Computed values

| compound | system | method | remark | transition level above valence band of amorphous InGaZnO4 (+2/+1) [eV] |
|---|---|---|---|---|
| O vacancy in the vicinity of the a-InGaZnO4/a-SiO2 interface (model no. 2) | z = 4.4 Å into a-SiO2 (z = 0 at interface 1), bonding neighbors: 2 Si | DFT-r2SCAN | one site in one model; a metastable level in HSE06; a nearby site is lower; a lower state of another sort isn't counted; not converged with the cell's size; the same calculation in HSE06 missed its lab check | 1.50 |
| V_O–H complex near the a-Al2O3/a-InGaZnO4 interface | d_int = 0.4 Å (in a-Al2O3, from interface #2) | HISS | one site in one model; a metastable level in HSE06; the passivant doesn't stay bonded at the defect; includes a wider rearrangement of the stack; the same calculation in HSE06 missed its lab check | 2.64 |